According to r2SCAN+D4, monoclinic Cl4SSc4Se3 [#6] has a mass density of 3.27 g/cm^3 and a decomposition energy (negative if stable) of 56 meV atom⁻¹.
According to r2SCAN meta-GGA, cubic AlCuNi2 [#225] has a mass density of 7.67 g/cm^3, a decomposition energy (negative if stable) of 24 meV atom⁻¹, a cohesion energy of 4.56 eV atom⁻¹ and a density of states at the Fermi level of 0.52 per eV per atom.
At the r2SCAN+rVV10 level, tetragonal Lu4PbSe3 [#139] shows a mass density of 10.01 g/cm^3, a cohesion energy of 5.22 eV atom⁻¹ and a density of states at the Fermi level of 0.31 per eV per atom.
At the r2SCAN+rVV10 level, orthorhombic BrCsSe4Si12Te8Zr12 [#65] shows a mass density of 5.84 g/cm^3, a cohesion energy of 5.34 eV atom⁻¹ and a density of states at the Fermi level of 0.167 per eV per atom.
According to r2SCAN meta-GGA, tetragonal Mn2Si3 [#116] has a mass density of 5.15 g/cm^3, a decomposition energy (negative if stable) of 153 meV atom⁻¹, a cohesion energy of 4.21 eV atom⁻¹ and a density of states at the Fermi level of 0.14 per eV per atom.
At the r2SCAN meta-GGA level, Be4ZrN4 [P4/nbm] shows a mass density of 4.11 g/cm^3 and a cohesion energy of 5.65 eV atom⁻¹.
According to r2SCAN meta-GGA, monoclinic N20Zr19 [#11] has a mass density of 6.95 g/cm^3, a decomposition energy (negative if stable) of 23 meV atom⁻¹, a cohesion energy of 7.12 eV atom⁻¹ and a density of states at the Fermi level of 0.22 per eV per atom.
At the r2SCAN+rVV10 level, orthorhombic BaGeLa2Se2 [#51] shows a mass density of 5.67 g/cm^3, a decomposition energy (negative if stable) of 46 meV atom⁻¹, a cohesion energy of 5.23 eV atom⁻¹ and a density of states at the Fermi level of 0.10 per eV per atom.
At the r2SCAN meta-GGA level, orthorhombic Ge3Zr2 [#63] (ISPIN = 1) shows a mass density of 7.10 g/cm^3, a cohesion energy of 5.19 eV atom⁻¹ and a density of states at the Fermi level of 0.372 per eV per atom.
According to HSE06 hybrid DFT, cubic Ag24As7NO32 [#197] has a mass density of 6.49 g/cm^3 and a decomposition energy (negative if stable) of 30 meV atom⁻¹.
According to r2SCAN meta-GGA, monoclinic BiCsMoO5 [#13] has a mass density of 5.18 g/cm^3, a decomposition energy (negative if stable) of 60 meV atom⁻¹ and a cohesion energy of 4.77 eV atom⁻¹.
According to r2SCAN meta-GGA, orthorhombic CSi [#55] has a mass density of 3.19 g/cm^3, a decomposition energy (negative if stable) of 32 meV atom⁻¹ and a cohesion energy of 6.41 eV atom⁻¹. Experiment gives CSi (2H wurtzite, P63mc) a density of 3.2 g/cm³ (single crystal, X-ray density, X-ray diffraction). Experiment gives CSi (phase not stated) a cohesive energy of 1230 kJ/mol.
At the r2SCAN+U level, monoclinic BCo35O36 [#6] shows a mass density of 5.21 g/cm^3, a decomposition energy (negative if stable) of 28 meV atom⁻¹ and a density of states at the Fermi level of 0.03 per eV per atom.
At the r2SCAN+rVV10 level, tetragonal BeGa2Se4 [#82] shows a mass density of 5.00 g/cm^3, a decomposition energy (negative if stable) of -10 meV atom⁻¹ and a cohesion energy of 3.74 eV atom⁻¹.
At the r2SCAN+rVV10 level, rock-salt ScS [Fm-3m] shows a mass density of 3.65 g/cm^3, a cohesion energy of 5.80 eV atom⁻¹ and a density of states at the Fermi level of 0.503 per eV per atom. Measurements on it find a density of 3.59 g/cm³ (pycnometry).
At the r2SCAN+rVV10 level, orthorhombic BiO4Sc [#65] shows a mass density of 6.89 g/cm^3, a decomposition energy (negative if stable) of 20 meV atom⁻¹ and a cohesion energy of 5.23 eV atom⁻¹.
At the r2SCAN meta-GGA level, orthorhombic CuLu [#63] shows a mass density of 10.03 g/cm^3, a cohesion energy of 4.37 eV atom⁻¹ and a density of states at the Fermi level of 0.728 per eV per atom.
According to r2SCAN meta-GGA, tetragonal AlHfPt5 [#123] has a mass density of 17.41 g/cm^3, a decomposition energy (negative if stable) of 14 meV atom⁻¹, a cohesion energy of 6.51 eV atom⁻¹ and a density of states at the Fermi level of 0.28 per eV per atom.
At the r2SCAN meta-GGA level, Co4AgSb12 [Im-3] shows a mass density of 7.96 g/cm^3, a decomposition energy (negative if stable) of 71 meV atom⁻¹, a cohesion energy of 3.12 eV atom⁻¹ and a density of states at the Fermi level of 0.30 per eV per atom.
According to r2SCAN meta-GGA, monoclinic Ba3O8Si2Sn [#5] has a mass density of 5.31 g/cm^3 and a cohesion energy of 5.84 eV atom⁻¹.
At the r2SCAN meta-GGA level, hexagonal Co3Ta2V [#194] shows a mass density of 12.61 g/cm^3, a cohesion energy of 5.98 eV atom⁻¹ and a density of states at the Fermi level of 0.865 per eV per atom.
According to r2SCAN+rVV10, orthorhombic Ga2MgN4Si [#31] has a mass density of 4.71 g/cm^3, a decomposition energy (negative if stable) of 6 meV atom⁻¹ and a cohesion energy of 5.05 eV atom⁻¹.
According to r2SCAN meta-GGA, rhombohedral C2Cl2Zr3 [#166] has a mass density of 5.05 g/cm^3, a decomposition energy (negative if stable) of -15 meV atom⁻¹, a cohesion energy of 6.53 eV atom⁻¹ and a density of states at the Fermi level of 0.21 per eV per atom.
At the r2SCAN meta-GGA level, Ti2Mo4Ga [Pnma] (no spin) shows a mass density of 8.40 g/cm^3, a cohesion energy of 5.03 eV atom⁻¹ and a density of states at the Fermi level of 0.808 per eV per atom.